Formula & Symmetry & System & Method & Result \\
\hline
KNi$_{2}$P$_{4}$ & #139 & (110) surface, no spin & r²SCAN & γ$_{surf}$ 0.59 J/m^2 \\
Li$_2$RbCs$_2$Te$_2$ & I4/mmm, #139 & - & r²SCAN+rVV10 & G 7 GPa; Young's modulus (Y) 17 GPa \\
YAgBi22Al8O48 & Pm & - & r²SCANh & heat of formation -1.73 eV atom⁻¹ \\
LiNiBi & F-43m & - & r²SCAN+rVV10 & net magnetic moment μ 0.00 Bohr magnetons per atom \\